Q: What does LDA give for Cu2HgSiS4 in Pmn21?
A: The theoretical maximum gap around the Fermi energy is 0.763 eV and the theoretical energy separation between the highest filled and lowest empty states is 0.763 eV.